Compound	Symmetry	Case	Functional	Remark	Result
HgZn3O4	Pmn2_1, orthorhombic	n-type conduction	r2SCAN + spin-orbit coupling	The undoped crystal's own electrons and holes change the coefficient by 10 μV/K or more up to 10¹⁸ per cm³ at 300 K, up to 10¹⁹ at 600 K and up to 10¹⁹ at 900 K, and the second set's often at heavier doping and lower temperature too. Those values hang on the gap, and on giving electrons and holes the same relaxation time. r2SCAN usually makes a gap too narrow. HSE06 gives these bands a gap of 1.22 eV	peak τ-scaled power factor σS²/τ at 300 K 0.82 ×10¹⁰ W/(m K² s); peak τ-scaled power factor σS²/τ at 600 K 2.8 ×10¹⁰ W/(m K² s); peak τ-scaled power factor σS²/τ at 900 K 6.0 ×10¹⁰ W/(m K² s)
SrBiO2Cl	Cmcm, orthorhombic	n-type conduction	r2SCAN + spin-orbit coupling	-	peak τ-scaled power factor σS²/τ at 300 K 16 ×10¹⁰ W/(m K² s); peak τ-scaled power factor σS²/τ at 600 K 28 ×10¹⁰ W/(m K² s); peak τ-scaled power factor σS²/τ at 900 K 35 ×10¹⁰ W/(m K² s)
La4O4Se2S	Amm2	electrons	HSE06 + spin-orbit coupling	-	(S²σ/τ)_max at T = 300 K subject to abs(S) ≥ 100 μV/K 11 ×10¹⁰ W/(m K² s)
MoO3-II	P21/m	electrons	r2SCAN + spin-orbit coupling	-	peak τ-scaled power factor σS²/τ at 300 K 13 ×10¹⁰ W/(m K² s); peak τ-scaled power factor σS²/τ at 600 K 31 ×10¹⁰ W/(m K² s); peak τ-scaled power factor σS²/τ at 900 K 49 ×10¹⁰ W/(m K² s)
SiTe	Cmc2_1, orthorhombic	n-type conduction	r2SCAN + spin-orbit coupling	The undoped crystal's own electrons and holes change the coefficient by 10 μV/K or more up to 10¹⁸ per cm³ at 600 K and up to 10¹⁹ at 900 K, and the second set's often at heavier doping and lower temperature too. Those values hang on the gap, and on giving electrons and holes the same relaxation time. r2SCAN usually makes a gap too narrow. HSE06 gives these bands a gap of 0.91 eV	(S²σ/τ)_max at T = 600 K subject to abs(S) ≥ 100 μV/K 16 ×10¹⁰ W/(m K² s); (S²σ/τ)_max at T = 900 K subject to abs(S) ≥ 100 μV/K 33 ×10¹⁰ W/(m K² s)
AgHg2BSe4	I-4, tetragonal	holes	HSE06 + spin-orbit coupling	-	(S²σ/τ)_max at T = 300 K subject to abs(S) ≥ 100 μV/K 14 ×10¹⁰ W/(m K² s)
DyMoB4	Pbam, orthorhombic	n-type conduction	hybrid DFT (HSE06)	-	peak τ-scaled power factor σS²/τ at 300 K 21 ×10¹⁰ W/(m K² s); peak τ-scaled power factor σS²/τ at 600 K 56 ×10¹⁰ W/(m K² s); peak τ-scaled power factor σS²/τ at 900 K 81 ×10¹⁰ W/(m K² s)
Sr8CaP6	R-3, rhombohedral	n-type conduction	r2SCAN + spin-orbit coupling	The undoped crystal's own electrons and holes change the coefficient by 10 μV/K or more up to 10¹⁸ per cm³ at 900 K, and the second set's often at heavier doping and lower temperature too. Those values hang on the gap, and on giving electrons and holes the same relaxation time. r2SCAN usually makes a gap too narrow. HSE06 gives these bands a gap of 1.23 eV	peak τ-scaled power factor σS²/τ at 300 K 5.4 ×10¹⁰ W/(m K² s); peak τ-scaled power factor σS²/τ at 600 K 14 ×10¹⁰ W/(m K² s); peak τ-scaled power factor σS²/τ at 900 K 25 ×10¹⁰ W/(m K² s)
huntite-type ErAl3(BO3)4	-	holes	r2SCAN + spin-orbit coupling	The holes are so heavy that they may hop rather than move in bands, which the calculation assumes	peak τ-scaled power factor σS²/τ at 300 K 2.8 ×10¹⁰ W/(m K² s); peak τ-scaled power factor σS²/τ at 600 K 5.1 ×10¹⁰ W/(m K² s); peak τ-scaled power factor σS²/τ at 900 K 9.1 ×10¹⁰ W/(m K² s)
Cd2ZnSe3	Imm2, orthorhombic	holes	r2SCAN + spin-orbit coupling	-	(S²σ/τ)_max at T = 300 K subject to abs(S) ≥ 100 μV/K 6.7 ×10¹⁰ W/(m K² s); (S²σ/τ)_max at T = 600 K subject to abs(S) ≥ 100 μV/K 25 ×10¹⁰ W/(m K² s)
Zn3(AsO4)2	P2_1/c, monoclinic	holes	r2SCAN + spin-orbit coupling	-	peak τ-scaled power factor σS²/τ at 300 K 7.1 ×10¹⁰ W/(m K² s); peak τ-scaled power factor σS²/τ at 600 K 11 ×10¹⁰ W/(m K² s); peak τ-scaled power factor σS²/τ at 900 K 12 ×10¹⁰ W/(m K² s)
RbAlF4	P4/mmm	holes	HSE06 + spin-orbit coupling	-	peak τ-scaled power factor σS²/τ at 300 K 23 ×10¹⁰ W/(m K² s); peak τ-scaled power factor σS²/τ at 600 K 32 ×10¹⁰ W/(m K² s); peak τ-scaled power factor σS²/τ at 900 K 34 ×10¹⁰ W/(m K² s)
ScSbSe3	R3m, rhombohedral	holes	r2SCAN + spin-orbit coupling	The undoped crystal's own electrons and holes change the coefficient by 10 μV/K or more up to 10¹⁸ per cm³ at 900 K, and the second set's often at heavier doping and lower temperature too. Those values hang on the gap, and on giving electrons and holes the same relaxation time. r2SCAN usually makes a gap too narrow. HSE06 gives these bands a gap of 0.98 eV	peak τ-scaled power factor σS²/τ at 300 K 5.0 ×10¹⁰ W/(m K² s); peak τ-scaled power factor σS²/τ at 600 K 14 ×10¹⁰ W/(m K² s); peak τ-scaled power factor σS²/τ at 900 K 24 ×10¹⁰ W/(m K² s)
WO2Cl2	Pmc21	holes	r2SCAN + spin-orbit coupling	-	peak τ-scaled power factor σS²/τ at 300 K 26 ×10¹⁰ W/(m K² s); peak τ-scaled power factor σS²/τ at 600 K 37 ×10¹⁰ W/(m K² s); peak τ-scaled power factor σS²/τ at 900 K 38 ×10¹⁰ W/(m K² s)
BaTi2O5	C2, monoclinic	n-type conduction	HSE06 + spin-orbit coupling	-	peak τ-scaled power factor σS²/τ at 300 K 4.9 ×10¹⁰ W/(m K² s); peak τ-scaled power factor σS²/τ at 600 K 12 ×10¹⁰ W/(m K² s); peak τ-scaled power factor σS²/τ at 900 K 19 ×10¹⁰ W/(m K² s)
BaZnO2	P3_121, trigonal	n-type conduction	r2SCAN + spin-orbit coupling	-	peak τ-scaled power factor σS²/τ at 300 K 2.6 ×10¹⁰ W/(m K² s); peak τ-scaled power factor σS²/τ at 600 K 7.1 ×10¹⁰ W/(m K² s); peak τ-scaled power factor σS²/τ at 900 K 13 ×10¹⁰ W/(m K² s)